Relaxed structures from a DFT study of these cases:
- MoOCl4 adsorbed on Si(100)-(2×1), with one NH2 and one H on each dimer, and every NH2 on the same side of the row
- the reaction N-H* + MoOCl4 → N-MoOCl3* + HCl on Si(100)-(2×1), with one NH2 and one H on each dimer, and every NH2 on the same side of the row
- the reaction MoOCl4 → MoCl4* + O* on Si(100)-(2×1), with one NH2 and one H on each dimer, and every NH2 on the same side of the row
- the reaction Si-H* + MoOCl4 → Si-Cl* + MoHOCl3 on Si(100)-(2×1), with one NH2 and one H on each dimer, and every NH2 on the same side of the row
- the reaction Si-H* + MoOCl4 → Si-(MoOCl4·H)* on Si(100)-(2×1), with one NH2 and one H on each dimer, and every NH2 on the same side of the row
- the reaction Si-H* + MoOCl4 → Si-MoOCl3* + HCl on Si(100)-(2×1), with one NH2 and one H on each dimer, and every NH2 on the same side of the row

They can include metastable forms and reference structures, such as a clean host or a free molecule. Learned potentials proposed many of the starting structures, and made any amorphous part.

A slab (Cl4H28MoN4OSi56), relaxed in r2SCAN+rVV10 with the first 32 atoms held:
94
Lattice="10.8715 0 0 0 10.8715 0 0 0 30" pbc="T T F"
H 0.806 0.806 6.006
H 6.239 0.804 6
H 1.912 1.912 6.006
H 7.35 1.914 6
H 3.524 3.524 6.006
H 8.957 3.522 6
H 4.63 4.63 6.006
H 10.068 4.632 6
H 0.804 6.239 6
H 6.242 6.242 6.006
H 7.348 7.348 6.006
H 1.914 7.35 6
H 3.522 8.957 6
H 8.959 8.959 6.006
H 4.632 10.068 6
H 10.066 10.066 6.006
Si 0 0 6.928
Si 5.436 0 6.928
Si 2.718 2.718 6.928
Si 8.154 2.718 6.928
Si 0 5.436 6.928
Si 5.436 5.436 6.928
Si 2.718 8.154 6.928
Si 8.154 8.154 6.928
Si 4.077 1.359 8.287
Si 9.513 1.359 8.287
Si 1.359 4.077 8.287
Si 6.795 4.077 8.287
Si 4.077 6.795 8.287
Si 9.513 6.795 8.287
Si 1.359 9.513 8.287
Si 6.795 9.513 8.287
Si 8.135 0.026 9.64
Si 5.459 2.709 9.645
Si 10.853 2.734 9.642
Si 8.169 5.42 9.648
Si 2.691 5.458 9.643
Si 5.43 8.164 9.641
Si 2.724 10.848 9.639
Si 0.028 8.13 9.65
Si 1.347 1.35 10.937
Si 4.077 4.092 10.927
Si 9.521 9.524 10.92
Si 6.806 6.801 10.956
Si 4.064 9.491 11.039
Si 6.819 1.386 11.07
Si 9.52 4.081 11.063
Si 1.342 6.768 11.092
Si 2.723 2.713 12.231
Si 10.826 0.025 12.28
Si 5.411 5.46 12.276
Si 8.21 8.154 12.259
Si 5.426 0.002 12.381
Si 8.178 2.758 12.488
Si 10.863 5.391 12.508
Si 2.727 8.119 12.456
Si 6.815 9.453 13.611
Si 4.047 1.409 13.663
Si 6.733 4.181 13.729
Si 1.326 9.596 13.655
Si 9.611 1.382 13.798
Si 1.424 3.941 13.758
Si 4.124 6.739 13.809
Si 9.421 6.804 13.781
Si 2.318 0.426 14.887
Si 4.982 3.166 14.907
Si 3.252 4.831 14.918
H 9.503 9.512 14.878
Si 8.387 10.597 14.891
Si 7.563 5.994 14.983
Si 5.94 7.743 14.953
Si 0.028 8.179 14.991
Si 0.648 2.127 15.063
O 1.315 7.147 15.451
H 5.309 2.803 16.321
Cl 10.369 4.992 16.259
H 2.719 10.87 16.264
N 7.81 0.106 16.449
H 7.736 5.671 16.423
N 5.813 8.383 16.568
N 2.748 4.939 16.706
H 5.039 9.025 16.706
N 0.691 2.314 16.791
H 2.357 4.011 16.922
H 7.261 10.269 16.923
H 8.34 0.679 17.087
Mo 1.317 6.425 17.13
Cl 10.445 8.518 17.069
H 0.051 2.954 17.243
H 0.849 1.476 17.334
H 3.575 5.092 17.289
H 5.732 7.691 17.304
Cl 3.097 7.647 18.086
Cl 0.48 5.965 19.208

A slab (Cl4H28MoN4OSi56), relaxed in r2SCAN+rVV10 with the first 32 atoms held:
94
Lattice="10.8715 0 0 0 10.8715 0 0 0 30" pbc="T T F"
H 0.806 0.806 6.006
H 6.239 0.804 6
H 1.912 1.912 6.006
H 7.35 1.914 6
H 3.524 3.524 6.006
H 8.957 3.522 6
H 4.63 4.63 6.006
H 10.068 4.632 6
H 0.804 6.239 6
H 6.242 6.242 6.006
H 7.348 7.348 6.006
H 1.914 7.35 6
H 3.522 8.957 6
H 8.959 8.959 6.006
H 4.632 10.068 6
H 10.066 10.066 6.006
Si 0 0 6.928
Si 5.436 0 6.928
Si 2.718 2.718 6.928
Si 8.154 2.718 6.928
Si 0 5.436 6.928
Si 5.436 5.436 6.928
Si 2.718 8.154 6.928
Si 8.154 8.154 6.928
Si 4.077 1.359 8.287
Si 9.513 1.359 8.287
Si 1.359 4.077 8.287
Si 6.795 4.077 8.287
Si 4.077 6.795 8.287
Si 9.513 6.795 8.287
Si 1.359 9.513 8.287
Si 6.795 9.513 8.287
Si 8.133 0.024 9.643
Si 5.463 2.704 9.646
Si 10.856 2.737 9.643
Si 8.152 5.42 9.646
Si 2.697 5.461 9.647
Si 0.029 8.137 9.641
Si 5.415 8.165 9.649
Si 2.739 10.845 9.637
Si 1.368 1.352 10.923
Si 4.095 4.098 10.928
Si 9.523 9.52 10.916
Si 6.766 6.777 10.961
Si 6.796 1.361 11.078
Si 9.499 4.079 11.052
Si 1.368 6.808 11.081
Si 4.07 9.502 11.067
Si 2.776 2.692 12.215
Si 8.174 8.141 12.216
Si 0.003 0.007 12.254
Si 5.388 5.445 12.336
Si 10.849 5.444 12.431
Si 5.444 10.842 12.448
Si 8.167 2.721 12.469
Si 2.717 8.171 12.5
Si 1.386 3.955 13.594
Si 9.587 1.299 13.744
Si 4.025 1.375 13.719
Si 6.753 4.138 13.744
Si 9.449 6.868 13.723
Si 6.899 9.438 13.677
Si 1.28 9.597 13.747
Si 4.131 6.812 13.848
Si 2.929 5.089 14.921
Si 10.35 8.67 14.949
Si 2.209 0.515 14.96
Si 0.509 2.241 14.958
Si 5.169 2.96 15.027
Si 7.671 5.938 14.956
Si 6.034 7.709 15.018
Si 8.643 10.39 14.972
O 4.031 4.051 15.545
H 1.479 6.425 16.232
H 5.766 2.352 16.252
H 8.075 5.572 16.348
H 10.721 8.278 16.344
H 2.587 0.155 16.359
N 1.913 5.51 16.405
N 0.129 2.889 16.535
H 1.172 4.789 16.463
N 8.288 0.003 16.596
N 5.99 8.344 16.627
H 7.775 0.866 16.722
H 5.41 9.165 16.757
H 10.092 2.656 16.914
H 7.881 10.157 17.185
H 0.833 2.729 17.255
H 5.757 7.687 17.365
Cl 2.963 7.937 17.653
Mo 2.905 5.631 18.241
Cl 5.162 5.522 18.315
Cl 2.794 3.278 18.503
Cl 1.522 5.997 19.935

A slab (Cl4H28MoN4OSi56), relaxed in r2SCAN+rVV10 with the first 32 atoms held:
94
Lattice="10.8715 0 0 0 10.8715 0 0 0 30" pbc="T T F"
H 0.806 0.806 6.006
H 6.239 0.804 6
H 1.912 1.912 6.006
H 7.35 1.914 6
H 3.524 3.524 6.006
H 8.957 3.522 6
H 4.63 4.63 6.006
H 10.068 4.632 6
H 0.804 6.239 6
H 6.242 6.242 6.006
H 7.348 7.348 6.006
H 1.914 7.35 6
H 3.522 8.957 6
H 8.959 8.959 6.006
H 4.632 10.068 6
H 10.066 10.066 6.006
Si 0 0 6.928
Si 5.436 0 6.928
Si 2.718 2.718 6.928
Si 8.154 2.718 6.928
Si 0 5.436 6.928
Si 5.436 5.436 6.928
Si 2.718 8.154 6.928
Si 8.154 8.154 6.928
Si 4.077 1.359 8.287
Si 9.513 1.359 8.287
Si 1.359 4.077 8.287
Si 6.795 4.077 8.287
Si 4.077 6.795 8.287
Si 9.513 6.795 8.287
Si 1.359 9.513 8.287
Si 6.795 9.513 8.287
Si 8.126 0.029 9.648
Si 10.845 2.741 9.644
Si 8.168 5.418 9.646
Si 2.707 5.453 9.644
Si 0.016 8.133 9.625
Si 5.415 8.173 9.646
Si 2.75 10.84 9.636
Si 5.453 2.709 9.662
Si 1.379 1.359 10.895
Si 6.807 6.815 10.937
Si 9.528 9.522 10.905
Si 4.094 4.112 10.967
Si 1.335 6.777 11.042
Si 6.782 1.355 11.098
Si 9.49 4.071 11.077
Si 4.076 9.498 11.086
Si 0.028 0.002 12.211
Si 2.737 2.694 12.228
Si 8.203 8.152 12.236
Si 5.473 5.486 12.315
Si 2.66 8.146 12.439
Si 8.133 2.724 12.498
Si 0.006 5.411 12.452
Si 5.425 10.852 12.503
Si 9.596 1.272 13.675
Si 4.004 1.423 13.746
Si 1.362 3.906 13.678
Si 3.908 6.585 13.696
Si 9.493 6.86 13.709
Si 6.957 9.476 13.711
Si 1.275 9.585 13.728
Si 6.707 4.148 13.8
Si 2.206 0.499 14.957
Si 0.451 2.161 14.969
Si 4.899 3.202 15.004
Si 3.069 4.775 14.982
Si 7.793 5.867 14.998
Si 10.364 8.668 14.951
Si 8.683 10.441 14.98
N 4.618 7.559 15.142
H 4.173 8.48 15.183
Si 6.437 7.812 15.274
H 4.313 7.077 16.006
H 2.588 0.106 16.347
H 8.328 5.459 16.326
H 10.774 8.269 16.332
H 5.254 2.799 16.392
N 8.196 0.248 16.468
N 10.797 2.48 16.588
N 2.531 5.169 16.564
H 9.973 3.055 16.712
H 1.659 5.66 16.7
O 6.623 8.448 16.781
H 8.871 0.813 16.968
H 7.556 10.661 17.108
H 0.627 2.748 17.266
H 3.21 5.414 17.278
Cl 5.577 5.804 17.614
Cl 3.457 8.343 18.15
Mo 5.729 8.155 18.401
Cl 5.928 10.435 18.915
Cl 6.329 7.453 20.438

A slab (Cl4H28MoN4OSi56), relaxed in r2SCAN+rVV10 with the first 32 atoms held:
94
Lattice="10.8715 0 0 0 10.8715 0 0 0 30" pbc="T T F"
H 0.806 0.806 6.006
H 6.239 0.804 6
H 1.912 1.912 6.006
H 7.35 1.914 6
H 3.524 3.524 6.006
H 8.957 3.522 6
H 4.63 4.63 6.006
H 10.068 4.632 6
H 0.804 6.239 6
H 6.242 6.242 6.006
H 7.348 7.348 6.006
H 1.914 7.35 6
H 3.522 8.957 6
H 8.959 8.959 6.006
H 4.632 10.068 6
H 10.066 10.066 6.006
Si 0 0 6.928
Si 5.436 0 6.928
Si 2.718 2.718 6.928
Si 8.154 2.718 6.928
Si 0 5.436 6.928
Si 5.436 5.436 6.928
Si 2.718 8.154 6.928
Si 8.154 8.154 6.928
Si 4.077 1.359 8.287
Si 9.513 1.359 8.287
Si 1.359 4.077 8.287
Si 6.795 4.077 8.287
Si 4.077 6.795 8.287
Si 9.513 6.795 8.287
Si 1.359 9.513 8.287
Si 6.795 9.513 8.287
Si 10.845 2.739 9.644
Si 8.172 5.414 9.646
Si 2.699 5.455 9.644
Si 0.016 8.138 9.649
Si 5.415 8.181 9.644
Si 2.74 10.854 9.646
Si 8.131 0.024 9.651
Si 5.464 2.69 9.652
Si 1.353 1.36 10.921
Si 4.08 4.074 10.92
Si 6.794 6.801 10.92
Si 9.506 9.52 10.935
Si 6.802 1.352 11.1
Si 9.491 4.054 11.077
Si 1.361 6.794 11.069
Si 4.1 9.535 11.077
Si 2.724 2.707 12.236
Si 5.447 5.431 12.237
Si 10.863 0.016 12.258
Si 8.138 8.162 12.257
Si 10.862 5.413 12.447
Si 2.742 8.163 12.448
Si 5.456 0.001 12.53
Si 8.154 2.698 12.53
Si 1.412 3.996 13.69
Si 4.16 6.743 13.692
Si 9.443 6.834 13.685
Si 1.321 9.583 13.686
Si 9.6 1.285 13.804
Si 4.019 1.453 13.751
Si 6.701 4.135 13.751
Si 6.869 9.426 13.802
Si 2.235 0.487 14.934
Si 3.139 5.015 14.92
Si 7.668 5.919 14.933
Si 10.437 8.588 14.872
Si 0.568 2.209 15.017
Si 4.847 3.308 14.952
Si 5.948 7.587 15.018
Si 8.743 10.282 14.975
H 2.56 0.094 16.338
H 8.061 5.594 16.338
H 10.798 8.227 16.278
H 5.101 3.056 16.391
N 2.58 5.568 16.449
Cl 5.565 0.253 16.56
Cl 7.908 2.586 16.557
N 0.374 2.649 16.678
N 5.516 7.785 16.68
N 8.546 10.466 16.756
H 10.367 3.048 16.986
H 2.015 4.944 17.01
H 3.202 6.127 17.018
H 5.122 8.664 16.993
H 8.299 9.556 17.146
H 9.456 10.683 17.161
H 0.725 2.021 17.387
H 6.137 7.42 17.388
Mo 7.134 1.023 18.14
O 6.125 2.035 18.986
Cl 9.141 1.319 19.292
Cl 6.828 9.892 19.298

A slab (Cl4H28MoN4OSi56), relaxed in r2SCAN+rVV10 with the first 32 atoms held:
94
Lattice="10.8715 0 0 0 10.8715 0 0 0 30" pbc="T T F"
H 0.806 0.806 6.006
H 6.239 0.804 6
H 1.912 1.912 6.006
H 7.35 1.914 6
H 3.524 3.524 6.006
H 8.957 3.522 6
H 4.63 4.63 6.006
H 10.068 4.632 6
H 0.804 6.239 6
H 6.242 6.242 6.006
H 7.348 7.348 6.006
H 1.914 7.35 6
H 3.522 8.957 6
H 8.959 8.959 6.006
H 4.632 10.068 6
H 10.066 10.066 6.006
Si 0 0 6.928
Si 5.436 0 6.928
Si 2.718 2.718 6.928
Si 8.154 2.718 6.928
Si 0 5.436 6.928
Si 5.436 5.436 6.928
Si 2.718 8.154 6.928
Si 8.154 8.154 6.928
Si 4.077 1.359 8.287
Si 9.513 1.359 8.287
Si 1.359 4.077 8.287
Si 6.795 4.077 8.287
Si 4.077 6.795 8.287
Si 9.513 6.795 8.287
Si 1.359 9.513 8.287
Si 6.795 9.513 8.287
Si 5.461 2.698 9.646
Si 10.849 2.74 9.648
Si 8.178 5.409 9.643
Si 0.024 8.136 9.648
Si 5.411 8.175 9.644
Si 2.734 10.851 9.647
Si 8.134 0.024 9.651
Si 2.695 5.46 9.65
Si 1.353 1.36 10.929
Si 4.08 4.08 10.922
Si 6.79 6.788 10.911
Si 9.521 9.52 10.929
Si 6.802 1.367 11.084
Si 9.515 4.076 11.083
Si 1.358 6.797 11.087
Si 4.068 9.507 11.075
Si 2.724 2.718 12.241
Si 5.439 5.437 12.249
Si 8.16 8.135 12.221
Si 0.002 0.007 12.272
Si 8.169 2.719 12.505
Si 0.007 5.431 12.496
Si 2.719 8.149 12.502
Si 5.432 10.864 12.465
Si 4.008 1.415 13.715
Si 1.46 4.018 13.731
Si 6.73 4.155 13.736
Si 4.162 6.726 13.744
Si 9.435 6.863 13.729
Si 6.871 9.433 13.675
Si 9.603 1.306 13.769
Si 1.292 9.584 13.756
Si 4.956 3.178 14.938
Si 10.321 8.691 14.915
Si 2.232 0.5 14.97
Si 0.565 2.24 15.025
Si 3.296 4.914 15.012
Si 7.652 5.945 14.973
Si 5.968 7.671 14.997
Si 8.586 10.401 14.977
H 5.327 2.804 16.334
H 10.722 8.219 16.274
H 2.659 0.151 16.355
H 8.035 5.563 16.365
N 7.878 10.865 16.475
N 0.334 2.771 16.638
N 5.641 8.202 16.608
N 3.092 5.318 16.661
H 10.788 3.666 16.847
H 4.808 8.752 16.778
H 2.69 6.204 16.945
H 7.22 10.192 16.858
H 8.491 0.319 17.213
H 2.838 4.591 17.316
H 0.227 2.115 17.397
H 5.769 7.544 17.365
Cl 2.289 8.399 17.758
Cl 0.129 6.015 18.073
Cl 10.849 10.574 18.152
Cl 8.67 8.199 18.43
Mo 0.102 8.277 18.627
O 0.362 8.259 20.254

A slab (Cl4H28MoN4OSi56, net moment 1 μB), relaxed in r2SCAN+rVV10 with the first 32 atoms held:
94
Lattice="10.8715 0 0 0 10.8715 0 0 0 30" pbc="T T F"
H 0.806 0.806 6.006
H 6.239 0.804 6
H 1.912 1.912 6.006
H 7.35 1.914 6
H 3.524 3.524 6.006
H 8.957 3.522 6
H 4.63 4.63 6.006
H 10.068 4.632 6
H 0.804 6.239 6
H 6.242 6.242 6.006
H 7.348 7.348 6.006
H 1.914 7.35 6
H 3.522 8.957 6
H 8.959 8.959 6.006
H 4.632 10.068 6
H 10.066 10.066 6.006
Si 0 0 6.928
Si 5.436 0 6.928
Si 2.718 2.718 6.928
Si 8.154 2.718 6.928
Si 0 5.436 6.928
Si 5.436 5.436 6.928
Si 2.718 8.154 6.928
Si 8.154 8.154 6.928
Si 4.077 1.359 8.287
Si 9.513 1.359 8.287
Si 1.359 4.077 8.287
Si 6.795 4.077 8.287
Si 4.077 6.795 8.287
Si 9.513 6.795 8.287
Si 1.359 9.513 8.287
Si 6.795 9.513 8.287
Si 10.845 2.738 9.648
Si 8.171 5.414 9.647
Si 2.7 5.454 9.647
Si 5.416 8.181 9.648
Si 2.74 10.855 9.648
Si 8.132 0.022 9.654
Si 5.464 2.69 9.654
Si 0.017 8.138 9.651
Si 1.353 1.36 10.923
Si 4.08 4.075 10.923
Si 6.794 6.801 10.922
Si 9.507 9.518 10.937
Si 6.803 1.351 11.1
Si 9.487 4.052 11.078
Si 1.362 6.793 11.069
Si 4.102 9.539 11.078
Si 2.727 2.702 12.242
Si 5.451 5.428 12.243
Si 10.862 0.017 12.263
Si 8.137 8.163 12.262
Si 5.456 0.005 12.543
Si 8.149 2.698 12.543
Si 10.859 5.411 12.456
Si 2.743 8.167 12.457
Si 1.414 3.997 13.687
Si 4.158 6.741 13.689
Si 9.441 6.835 13.691
Si 1.32 9.585 13.692
Si 9.593 1.279 13.807
Si 4.024 1.46 13.766
Si 6.694 4.13 13.765
Si 6.875 9.432 13.806
Si 2.247 0.481 14.947
Si 3.141 5.012 14.939
Si 7.674 5.907 14.947
Si 10.443 8.583 14.889
Si 0.575 2.19 15.038
Si 4.842 3.313 14.978
Si 5.966 7.579 15.039
Si 8.752 10.273 15.011
H 2.562 0.084 16.35
H 8.071 5.59 16.349
H 10.816 8.21 16.286
Cl 5.567 0.204 16.408
Cl 7.952 2.583 16.405
H 5.104 3.052 16.413
N 2.552 5.595 16.444
N 0.349 2.605 16.689
N 5.557 7.808 16.691
N 8.544 10.47 16.772
H 10.311 2.913 17.015
H 1.974 4.985 17.007
H 3.163 6.162 17.019
H 5.246 8.716 17.018
H 8.272 9.58 17.191
H 9.436 10.711 17.204
H 0.811 2.062 17.405
H 6.095 7.343 17.407
Mo 7.078 1.077 18.073
O 6.023 2.137 18.793
Cl 9.063 1.421 19.268
Cl 6.728 9.965 19.272

A slab (H28N4Si56), relaxed in r2SCAN+rVV10 with the first 32 atoms held:
88
Lattice="10.8715 0 0 0 10.8715 0 0 0 30" pbc="T T F"
H 0.806 0.806 6.006
H 6.239 0.804 6
H 1.912 1.912 6.006
H 7.35 1.914 6
H 3.524 3.524 6.006
H 8.957 3.522 6
H 4.63 4.63 6.006
H 10.068 4.632 6
H 0.804 6.239 6
H 6.242 6.242 6.006
H 7.348 7.348 6.006
H 1.914 7.35 6
H 3.522 8.957 6
H 8.959 8.959 6.006
H 4.632 10.068 6
H 10.066 10.066 6.006
Si 0 0 6.928
Si 5.436 0 6.928
Si 2.718 2.718 6.928
Si 8.154 2.718 6.928
Si 0 5.436 6.928
Si 5.436 5.436 6.928
Si 2.718 8.154 6.928
Si 8.154 8.154 6.928
Si 4.077 1.359 8.287
Si 9.513 1.359 8.287
Si 1.359 4.077 8.287
Si 6.795 4.077 8.287
Si 4.077 6.795 8.287
Si 9.513 6.795 8.287
Si 1.359 9.513 8.287
Si 6.795 9.513 8.287
Si 8.132 0.023 9.645
Si 5.461 2.693 9.643
Si 10.849 2.742 9.644
Si 8.175 5.415 9.642
Si 2.695 5.459 9.644
Si 0.021 8.133 9.645
Si 5.412 8.177 9.644
Si 2.739 10.85 9.642
Si 1.358 1.359 10.92
Si 4.079 4.075 10.916
Si 6.795 6.796 10.92
Si 9.511 9.514 10.926
Si 6.797 1.358 11.084
Si 9.51 4.079 11.079
Si 1.358 6.796 11.081
Si 4.075 9.515 11.079
Si 2.727 2.711 12.234
Si 5.443 5.427 12.234
Si 8.156 8.148 12.243
Si 0.006 10.87 12.244
Si 8.163 2.714 12.481
Si 0 5.434 12.478
Si 2.72 8.154 12.478
Si 5.44 10.863 12.48
Si 9.6 1.295 13.732
Si 4.019 1.433 13.725
Si 1.44 4.004 13.712
Si 6.722 4.135 13.725
Si 4.15 6.715 13.713
Si 9.45 6.87 13.732
Si 6.86 9.425 13.731
Si 1.284 9.576 13.732
Si 2.221 0.502 14.93
Si 4.918 3.236 14.94
Si 7.652 5.933 14.929
Si 10.347 8.678 14.946
Si 8.624 10.401 14.944
Si 0.534 2.225 14.966
Si 3.198 4.956 14.958
Si 5.93 7.62 14.966
H 2.587 0.137 16.339
H 5.294 2.859 16.338
H 8.017 5.568 16.339
H 10.72 8.305 16.348
N 8.05 0.098 16.48
N 2.653 5.499 16.508
N 0.282 2.714 16.626
N 5.443 7.872 16.626
H 10.437 3.402 16.816
H 4.755 8.588 16.819
H 7.462 10.379 17.047
H 8.64 0.683 17.053
H 2.132 4.838 17.07
H 3.312 6.021 17.07
H 0.275 1.998 17.339
H 6.16 7.878 17.338

A slab (Cl4H28MoN4OSi56, net moment 0.1 μB), relaxed in r2SCAN+rVV10 with the first 32 atoms held:
94
Lattice="10.8715 0 0 0 10.8715 0 0 0 30" pbc="T T F"
H 0.806 0.806 6.006
H 6.239 0.804 6
H 1.912 1.912 6.006
H 7.35 1.914 6
H 3.524 3.524 6.006
H 8.957 3.522 6
H 4.63 4.63 6.006
H 10.068 4.632 6
H 0.804 6.239 6
H 6.242 6.242 6.006
H 7.348 7.348 6.006
H 1.914 7.35 6
H 3.522 8.957 6
H 8.959 8.959 6.006
H 4.632 10.068 6
H 10.066 10.066 6.006
Si 0 0 6.928
Si 5.436 0 6.928
Si 2.718 2.718 6.928
Si 8.154 2.718 6.928
Si 0 5.436 6.928
Si 5.436 5.436 6.928
Si 2.718 8.154 6.928
Si 8.154 8.154 6.928
Si 4.077 1.359 8.287
Si 9.513 1.359 8.287
Si 1.359 4.077 8.287
Si 6.795 4.077 8.287
Si 4.077 6.795 8.287
Si 9.513 6.795 8.287
Si 1.359 9.513 8.287
Si 6.795 9.513 8.287
Si 8.127 0.022 9.647
Si 5.444 2.7 9.645
Si 10.853 2.743 9.649
Si 8.186 5.417 9.645
Si 0.025 8.118 9.638
Si 5.415 8.177 9.648
Si 2.743 10.859 9.647
Si 2.692 5.458 9.653
Si 1.374 1.38 10.93
Si 4.063 4.073 10.936
Si 6.806 6.799 10.917
Si 9.505 9.488 10.901
Si 6.776 1.36 11.074
Si 9.533 4.091 11.087
Si 1.35 6.787 11.093
Si 4.075 9.516 11.08
Si 5.455 5.427 12.222
Si 0.024 10.831 12.185
Si 2.693 2.752 12.302
Si 8.16 8.15 12.259
Si 8.149 2.726 12.448
Si 5.423 0.004 12.499
Si 0.013 5.434 12.539
Si 2.721 8.149 12.48
Si 9.584 1.252 13.602
Si 6.738 4.148 13.722
Si 4.18 6.729 13.684
Si 6.87 9.453 13.737
Si 1.286 9.581 13.724
Si 3.986 1.434 13.756
Si 9.43 6.862 13.767
Si 1.453 4.055 13.859
Si 0.453 2.173 14.894
Si 2.184 0.5 14.975
Si 4.971 3.204 14.956
Si 3.357 4.976 15.047
Si 7.628 5.937 14.976
Si 5.946 7.67 14.985
Si 10.37 8.663 14.957
Si 8.697 10.39 14.957
H 5.381 2.827 16.343
H 9.698 3.103 16.319
H 2.528 0.113 16.375
H 7.971 5.54 16.371
H 10.745 8.35 16.366
N 10.466 2.447 16.454
N 8.488 0.072 16.595
N 5.594 8.156 16.598
N 3.401 5.597 16.661
H 7.777 0.763 16.802
H 10.015 1.576 16.772
H 5.211 9.073 16.774
Cl 0.138 5.345 16.881
H 2.723 6.319 16.877
O 2.047 3.07 17.218
H 5.168 7.466 17.205
H 8.508 10.255 17.336
H 3.353 4.903 17.397
Mo 0.68 3.369 18.174
Cl 9.228 3.501 18.876
Cl 0.718 1.283 19.165
Cl 1.523 4.608 19.889

A slab (H28N4Si56), relaxed in r2SCAN+rVV10 with the first 32 atoms held:
88
Lattice="10.8715 0 0 0 10.8715 0 0 0 30" pbc="T T F"
H 0.806 0.806 6.006
H 6.239 0.804 6
H 1.912 1.912 6.006
H 7.35 1.914 6
H 3.524 3.524 6.006
H 8.957 3.522 6
H 4.63 4.63 6.006
H 10.068 4.632 6
H 0.804 6.239 6
H 6.242 6.242 6.006
H 7.348 7.348 6.006
H 1.914 7.35 6
H 3.522 8.957 6
H 8.959 8.959 6.006
H 4.632 10.068 6
H 10.066 10.066 6.006
Si 0 0 6.928
Si 5.436 0 6.928
Si 2.718 2.718 6.928
Si 8.154 2.718 6.928
Si 0 5.436 6.928
Si 5.436 5.436 6.928
Si 2.718 8.154 6.928
Si 8.154 8.154 6.928
Si 4.077 1.359 8.287
Si 9.513 1.359 8.287
Si 1.359 4.077 8.287
Si 6.795 4.077 8.287
Si 4.077 6.795 8.287
Si 9.513 6.795 8.287
Si 1.359 9.513 8.287
Si 6.795 9.513 8.287
Si 8.131 0.024 9.644
Si 5.458 2.696 9.643
Si 10.849 2.741 9.644
Si 8.176 5.414 9.643
Si 2.695 5.459 9.644
Si 0.023 8.131 9.643
Si 5.413 8.177 9.644
Si 2.74 10.849 9.643
Si 1.36 1.36 10.92
Si 4.077 4.078 10.92
Si 6.795 6.795 10.92
Si 9.514 9.513 10.919
Si 6.794 1.36 11.081
Si 9.512 4.078 11.082
Si 1.359 6.795 11.083
Si 4.075 9.513 11.082
Si 2.722 2.716 12.238
Si 5.439 5.435 12.239
Si 8.158 8.151 12.236
Si 0.004 10.869 12.237
Si 8.159 2.712 12.48
Si 0.006 5.43 12.482
Si 2.723 8.148 12.482
Si 5.441 10.866 12.48
Si 9.605 1.296 13.727
Si 4.008 1.427 13.725
Si 1.451 4.013 13.729
Si 6.726 4.146 13.724
Si 4.169 6.732 13.732
Si 9.444 6.864 13.725
Si 6.887 9.449 13.725
Si 1.288 9.582 13.725
Si 2.208 0.507 14.937
Si 4.928 3.223 14.938
Si 7.646 5.942 14.937
Si 10.361 8.663 14.939
Si 0.522 2.237 14.971
Si 3.241 4.954 14.971
Si 5.962 7.674 14.971
Si 8.673 10.394 14.968
H 2.587 0.129 16.337
H 5.308 2.845 16.337
H 8.023 5.565 16.337
H 10.741 8.285 16.338
N 8.355 0.023 16.608
N 0.211 2.73 16.614
N 2.933 5.447 16.615
N 5.669 8.169 16.617
H 7.855 0.898 16.713
H 10.576 3.598 16.729
H 2.433 6.319 16.732
H 5.161 9.035 16.741
H 10.67 2.027 17.216
H 2.519 4.747 17.219
H 5.276 7.465 17.23
H 7.928 10.199 17.208

A slab (Cl3H27MoN4OSi56), relaxed in r2SCAN+rVV10 with the first 32 atoms held:
92
Lattice="10.8715 0 0 0 10.8715 0 0 0 30" pbc="T T F"
H 0.806 0.806 6.006
H 6.239 0.804 6
H 1.912 1.912 6.006
H 7.35 1.914 6
H 3.524 3.524 6.006
H 8.957 3.522 6
H 4.63 4.63 6.006
H 10.068 4.632 6
H 0.804 6.239 6
H 6.242 6.242 6.006
H 7.348 7.348 6.006
H 1.914 7.35 6
H 3.522 8.957 6
H 8.959 8.959 6.006
H 4.632 10.068 6
H 10.066 10.066 6.006
Si 0 0 6.928
Si 5.436 0 6.928
Si 2.718 2.718 6.928
Si 8.154 2.718 6.928
Si 0 5.436 6.928
Si 5.436 5.436 6.928
Si 2.718 8.154 6.928
Si 8.154 8.154 6.928
Si 4.077 1.359 8.287
Si 9.513 1.359 8.287
Si 1.359 4.077 8.287
Si 6.795 4.077 8.287
Si 4.077 6.795 8.287
Si 9.513 6.795 8.287
Si 1.359 9.513 8.287
Si 6.795 9.513 8.287
Si 8.13 0.025 9.646
Si 5.455 2.697 9.643
Si 10.85 2.741 9.645
Si 8.179 5.412 9.642
Si 2.693 5.459 9.646
Si 0.024 8.13 9.642
Si 5.414 8.177 9.644
Si 2.739 10.852 9.645
Si 1.361 1.364 10.925
Si 4.077 4.08 10.922
Si 6.799 6.793 10.915
Si 9.51 9.508 10.917
Si 6.791 1.361 11.082
Si 9.517 4.078 11.082
Si 1.357 6.795 11.084
Si 4.076 9.514 11.08
Si 5.445 5.432 12.233
Si 8.163 8.141 12.237
Si 0.013 10.855 12.234
Si 2.722 2.72 12.251
Si 8.152 2.725 12.479
Si 0 5.434 12.49
Si 2.724 8.147 12.478
Si 5.436 10.87 12.482
Si 9.557 1.249 13.7
Si 4.011 1.434 13.737
Si 1.461 4.037 13.743
Si 6.724 4.154 13.734
Si 4.164 6.722 13.712
Si 9.443 6.867 13.74
Si 6.874 9.434 13.709
Si 1.289 9.57 13.732
Si 2.225 0.487 14.95
Si 0.506 2.189 14.89
Si 4.946 3.216 14.96
Si 3.279 4.954 15.005
Si 7.641 5.95 14.956
Si 5.941 7.673 14.972
Si 10.363 8.663 14.952
Si 8.627 10.364 14.982
H 2.597 0.109 16.343
H 8.019 5.561 16.35
H 10.747 8.274 16.343
H 5.33 2.842 16.353
H 9.833 3.119 16.418
N 10.752 2.682 16.463
N 8.046 10.848 16.534
N 3.091 5.495 16.637
N 5.621 8.222 16.59
H 5.059 9.06 16.675
H 2.414 6.224 16.82
H 7.433 10.18 16.991
H 8.738 0.299 17.201
H 5.265 7.526 17.235
H 3.003 4.783 17.35
O 2.354 2.564 17.757
Mo 0.746 2.595 18.187
Cl 0.059 4.85 18.321
Cl 0.146 0.353 18.393
Cl 0.686 2.722 20.487
